formula	symmetry	system	method	calculated band gap [eV]
Nb3VCN3	Pmm2, No. 25	-1% uniaxial strain along [010]	PBE	0.00
BaNCOCl	P2_1/m, No. 11	-	HSE06@PBE	6.75